Calculated properties

Calculations on gaseous AlCl(OMe) (name: chloro(methoxo)aluminium) with ωB97X-D3(BJ) yield a Al-Cl distance of 2.115 Å, a Al-O distance of 1.682 Å and a Cl-Al-O angle of 118 degrees. With ωB97X-D3(BJ), we obtain for the gas-phase ligand exchange Al(CH3CH(CH3)O)(CH3)2 + AlCl3 → Al(CH3CH(CH3)O)(CH3)Cl + Al(CH3)Cl2 a Al-Cl distance (new bond in the first product) of 2.11 Å, a Al-Cl Mayer bond order (new bond in the first product) of 1.14, a Hirshfeld charge on the Al in the first product of 0.60 e, a Al-C distance (new bond in the second product) of 1.93 Å, a Al-C Mayer bond order (new bond in the second product) of 1.13 and a Hirshfeld charge on the Al in the second product of 0.56 e. With ωB97X-D3(BJ), we obtain for an intermediate of the gas-phase ligand exchange HfCl4 + Al(CH3)3 → Hf(CH3)Cl3 + Al(CH3)2Cl (singlet, with both the old and the new bonds) a Al-Cl distance (bond that the reaction forms) of 2.25 Å and a Al-Cl Mayer bond order (bond that the reaction forms) of 0.69. Calculations on gaseous AlClBr (name: bromochloroaluminium) with ωB97X-D3(BJ) yield a Al-Cl distance of 2.098 Å, a Al-Br distance of 2.255 Å and a Br-Al-Cl angle of 118 degrees.